Calculated properties

PET-OMat-S (machine-learned potential) predicts that L12 Cu3Pd (+2% equibiaxial strain in (001), other strain components zero) has a lowest zone-center optical phonon frequency (negative if imaginary) of 128.1 1/cm.
DFT (PBE) gives tetragonal ordered Rb0.5K0.5Cl [No. 123] (-0.8% [001] uniaxial strain) a lowest zone-center optical phonon frequency (negative if imaginary) of 28.90 1/cm, a ⟨ε_∞⟩ of 2.579, a polarization-averaged long-wavelength refractive index of 1.606 and a birefringence (n_e − n_o) of 0.000.
DFT (PBE) predicts that AgCuO [Cmme] (+1.2% uniaxial strain along [001]) has a lowest zone-center optical phonon frequency (negative if imaginary) of 28.38 1/cm.
rVV10 predicts that monoclinic SnTiS4 [No. 10] (same cell size and shape as HfSnS4) has a lowest zone-center optical phonon frequency (negative if imaginary) of -120.9 1/cm.